Computed values

crystal  space group  case  method  result
barium hafnium lead oxide Ba₂HfPbO₆  P4/mmm, tetragonal  uniaxial strain ε = +1.2% along [001]  DFT-r2SCAN  theoretical Eg^dir 1.040 eV
HfZrO4  R-3m  -  MACE-MPA-0 (machine-learned potential)  E_f -3.55 eV per atom